1. PtPdMnSc (#216): r2SCAN R at λ = 450 nm 34 %, R at λ = 550 nm 40 %, R at λ = 633 nm 54 %, R at λ = 650 nm 55 %